Computed values

| Crystal | Space group | Theory | V-site bond length averaged over the 4 nearest neighbours [Å] |
|---|---|---|---|
| ZrW2VSi4 | C2/m | DFT-PBEsol | 2.439 |